DFT results

Within r²SCAN, Ca2Ag6In (space group P-3m1) is found to have a bulk elastic modulus of 66 GPa.
In3La3Pt2Rh (space group P-62m, no. 189) was studied in r²SCAN, where its electric field gradient Vzz at La equals 3.63 ×10²¹ V/m², its quadrupole asymmetry parameter for lanthanum equals 0.82, its magnitude of CQ(La) equals 18.1 MHz, its highest zero-field quadrupole resonance frequency of the La nuclei equals 3.60 MHz, its electric field gradient Vzz at Rh equals 3.99 ×10²¹ V/m² and its quadrupole asymmetry parameter for rhodium equals 0.00.
Within r²SCAN, Al2IrTa (space group P4/mmm, no. 123) is found to have an electric field gradient Vzz at Ta of 19.0 ×10²¹ V/m², a quadrupole asymmetry parameter for tantalum of 0.00, a magnitude of CQ(Ta) of 1454 MHz, a highest zero-field quadrupole resonance frequency of the Ta nuclei of 312 MHz, an electric field gradient Vzz at Al of -1.24 ×10²¹ V/m² and a quadrupole asymmetry parameter for aluminum of 0.00.
Li4TcH5 (space group I4/m) was studied in r²SCAN, where its bulk-to-shear modulus ratio equals 1.42, its speed of longitudinal sound waves equals 6.19 km s⁻¹, its transverse speed of sound equals 3.73 km s⁻¹, its Debye-averaged speed of sound equals 4.13 km s⁻¹, its Debye temperature equals 613 K and its minimum phonon thermal conductivity equals 1.9 W/mK.
Within HSE06, LaPrS4Tl2 (space group P2/m, no. 10) (remark: 4f levels left out) is found to have a calculated minimum direct band gap of 2.47 eV, a calculated band gap including spin-orbit coupling of 2.32 eV and a calculated spin-orbit-corrected direct band-gap energy of 2.48 eV.
SbSe3Sn (space group R3m, no. 160) was studied in r2SCAN+rVV10, where its real part of the dielectric constant at a wavelength of 633 nm equals 20 and its imaginary part of the relative permittivity at 633 nm equals 21.
Within r²SCAN, Rh2SbSnSr (space group P4/nmm, no. 129) is found to have an energy width ΔE of the hyperbolic window of 0.00 eV and a mean imaginary dielectric constant ε₂ due to interband transitions at wavelengths of 800 to 2500 nm of 34.
Within r²SCAN, Cu2RhSn4 (space group R-3m, no. 166) is found to have an interband contribution to ε2 at 0.5 eV of 54, an interband contribution to ε2 at 0.75 eV of 36, an interband contribution to ε2 at 1 eV of 29, an interband contribution to ε2 at 1.25 eV of 25, an interband contribution to ε2 at 1.5 eV of 23 and an interband contribution to ε2 at 2 eV of 23.
ZrTi2GaC (space group P4/mmm) was studied in r²SCAN, where its stiffness matrix element C11 equals 326 GPa, its stiffness matrix element C12 equals 86.4 GPa, its stiffness matrix element C13 equals 56.9 GPa, its stiffness matrix element C33 equals 317 GPa, its stiffness matrix element C44 equals 58.9 GPa and its stiffness matrix element C66 equals 106 GPa.
Within r2SCAN+rVV10, Ca2Cl9Cs3Tl (space group P-3m1, no. 164) is found to have an absolute local spin moment on Tl including SOC of 0.29 μ_B.
B4PuRu (space group Cmmm, no. 65) was studied in r²SCAN, where its plutonium 6d occupation number per atom equals 2.4, its Pu 6d-band center vs. EF (occupied states) equals -4.67 eV, its plutonium 5f occupation number per atom equals 5.2, its Pu 5f-band center vs. EF (occupied states) equals -1.11 eV, its ruthenium 4d occupation number per atom equals 6.9 and its Ru 4d-band center vs. EF (occupied states) equals -3.28 eV.
Within r²SCAN, Pd9Sb2Te (space group P4/mmm, no. 123) is found to have an interband contribution to ε2 at 3 eV of 11 and an interband contribution to ε2 at 5 eV of 6.7.
Within r²SCAN, Pd4CuBi (space group C2/m) is found to have an interband contribution to ε2 at 0.5 eV of 53, an interband contribution to ε2 at 0.75 eV of 50, an interband contribution to ε2 at 1 eV of 40, an interband contribution to ε2 at 1.25 eV of 32, an interband contribution to ε2 at 1.5 eV of 26 and an interband contribution to ε2 at 2 eV of 17.
BaBi2Rh (space group Cmcm, no. 63) was studied in r2SCAN+rVV10, where its free-carrier plasma energy without interband screening equals 3.16 eV, its minimum Drude plasma frequency over polarization directions equals 2.16 eV, its lowest plasmon frequency equals 11.58 eV, its quasi-static Q_LSPR (−ε1/ε2) at 633 nm equals 0.05, its solar-weighted absorptance of an optically thick sample equals 48 % and its daylight transmittance of a 10 nm film equals 34 %.
Within r²SCAN, the 119Sn Mössbauer spectrum of Sn3B3O7F (space group Pna21) is found to have an average isomer shift relative to CaSnO3 or SnO2 of 3.12 mm/s.
Within r²SCAN, double perovskite O6Sr2TaY is found to have a stiffness matrix element C46 of 6.1 GPa.
CsH4NO (space group C2/m, no. 12) was studied in r2SCAN+rVV10, where its average Bader charge of Cs equals 0.86 e, its average Bader charge of O equals -1.32 e, its average Bader charge of N equals -1.30 e and its average Bader charge of H equals 0.44 e.
Within r²SCAN, O6RuSbSr2 (space group P2_1/c, no. 14) is found to have a cell volume per atom of 13 Å3/atom.
Mg2Co5B4 (space group Fmmm) was studied in r²SCAN, where its cell volume per atom equals 10 Å3/atom.
C4Ta4Y (space group I4/m, no. 87) was studied in r²SCAN, where its reflectance dip wavelength equals 560 nm and its minimum reflectance of the dip equals 49 %.
Within r²SCAN, GaSi3W2 (space group P4mm, no. 99) is found to have a density of states at the Fermi energy including spin-orbit interaction of 0.30 per eV per atom.
Within r2SCAN shifted to the HSE06 gap, Cr4GaNiSe8 (space group F-43m, no. 216) is found to have a direct-transition absorption coefficient α(589 nm) of 20 per μm and a η_max of an ideal 0.5 μm thick solar cell (direct transitions only) of 25.8 %.
AsNb2 (space group Pnma, no. 62) was studied in r²SCAN, where its average Bader volume of Nb equals 15.9 Å3 and its average Bader volume of As equals 19.3 Å3.
As2Co2O8Sr (space group R-3, no. 148) was studied in r2SCAN+U, where its cobalt 3d occupation number per atom equals 7.2, its occupied Co 3d band center relative to the valence band maximum equals -2.59 eV, its arsenic 4s occupation number per atom equals 0.5, its occupied As 4s band center relative to the valence band maximum equals -9.35 eV, its arsenic 4p occupation number per atom equals 1.2 and its occupied As 4p band center relative to the valence band maximum equals -5.54 eV.